Simulation summary

HSE06 on r2SCAN geometries run on amorphous mixed oxide of indium, gallium and zinc in the atomic proportions 1:1:4, Zn atom (neighbours O at 1.96, 1.97, 1.97 and 1.98 Å; H at 2.09 Å; nearest metal Zn at 2.96 Å; 2.09 Å from the defect) at interstitial H (charge 0; as H on metal; nearest metals Zn at 1.8 Å, Zn at 2.1 Å, Ga at 2.4 Å, Zn at 2.4 Å and Zn at 2.9 Å) (remark: a learned potential made the glass; the isotropic part lacks core polarization; this form is never the stable one in HSE06) finished: Fermi contact term a_iso for ⁶⁷Zn = -18.4 MHz, principal ⁶⁷Zn HFCC (smallest in magnitude) = -14.0 MHz, intermediate-magnitude principal value of the ⁶⁷Zn hyperfine tensor = -20.4 MHz, principal value of A(⁶⁷Zn) with the largest magnitude = -20.7 MHz
r2SCAN+rVV10 with PBEsol's Born charges and ε∞ run on Sn₂Ba₃O₇ (#139) finished: εs (at 0 K) = 17.1
transition-state theory on optB88-vdW//r2SCAN+rVV10 run on H-capped silicon (100)-(2×1) surface, one H on each atom of the dimers, reaction Si-H* + TiI4 → Si-I* + TiHI3, 1.18 nm² supercell, gas pressure 10 Pa (remark: r2SCAN+rVV10 missed its lab check on sticking probabilities) finished: log10(net TOF / s⁻¹) at 150 °C, without competing reactions = -7.3, log10(net TOF / s⁻¹) at 250 °C, without competing reactions = -6.2, log10(net TOF / s⁻¹) at 350 °C, without competing reactions = -5.4, log10(net TOF / s⁻¹) at 450 °C, without competing reactions = -4.8
ωB97M-V//PBE0-D3(BJ) run on gas-phase reaction Ti(iBu)Cl3 → TiHCl3 + Me2C=CH2 (remark: not checked against measurements; the saddle lies below the separated products) finished: ΔH‡ (298 K), one step = 110.2 kJ mol⁻¹, one-step Gibbs energy of the transition state relative to the reactants at 298 K and 1 bar = 113 kJ mol⁻¹, one-step Gibbs energy of the transition state relative to the reactants at 500 K and 1 bar = 114 kJ mol⁻¹, one-step Gibbs energy of the transition state relative to the reactants at 700 K and 1 bar = 115 kJ mol⁻¹
DFT (r2SCAN) run on amorphous In-Ga oxide (In:Ga = 1:1), In atom (neighbours O at 2.12, 2.14, 2.22, 2.24, 2.31 and 2.44 Å; nearest metal In at 3.10 Å; 4.93 Å from the defect) at an O vacancy (charge +1; the missing O was bonded to 1 In and 2 Ga; nearest metals Ga at 1.7 Å, Ga at 1.7 Å, In at 2.6 Å, In at 3.6 Å and In at 3.9 Å) (remark: a learned potential made the glass; this form is never the stable one in HSE06) finished: s-like net spin within the atom's PAW radius = 0.005 electrons, p-electron spin moment of the atom within its PAW sphere = 0.002 electrons, d-orbital spin population in the atom's PAW sphere = 0.001 electrons
r2SCAN+rVV10//rev-vdW-DF2 run on NbI₄(ads) → NbI₃(ads) + I(ads) on Si-terminated NbSi₂(101̄2) (remark: the same calculation in rev-vdW-DF2 missed its lab check; the surface itself rearranges) finished: forward activation barrier from the adsorbed reactant = 0.26 eV
DFT (r2SCAN) run on Al3V (I4/mmm), Al on V's site paired with one V vacancy, D022 structure (remark: this method missed its lab check on diffusion in compounds; uses lower magnetic states in which it wasn't relaxed) finished: activation energy for migration within the ab plane = 4.08 eV, activation energy for diffusion in the basal plane (formation + migration), stoichiometric crystal at 300 °C = 7.43 eV, migration energy Em (∥ c) = 4.66 eV, Ea of diffusion along [001], formation energy included, stoichiometric material at 300 °C = 8.02 eV, c-direction migration barrier Em (reference: lowest metastable intermediate on the path) = 4.35 eV
r2SCAN ΔSCF on r2SCAN+rVV10 geometries run on clean (001) face of TiSi₂ in the C54 structure, surface Ti atom (bonded to 8 Si, and to F of the adsorbate; level with the adsorbate-free surface's top heavy atom; one of 3 alike) beside intact adsorbed hexafluorobutadiene, surface concentration Γ = 0.64 nm⁻² (remark: its lab check passed, but had no case like this; the thin slab distorts; the surface is metastable, as it has a lower form; at best metastable, as a reacted form is lower) finished: binding energy offset of the titanium 2p3/2 photoemission peak from the substrate's own peak = 0.55 eV, Ti 2p3/2 initial-state shift vs. the substrate line = 0.89 eV, core-hole screening contribution to the Ti 2p3/2 BE shift relative to the substrate signal = -0.34 eV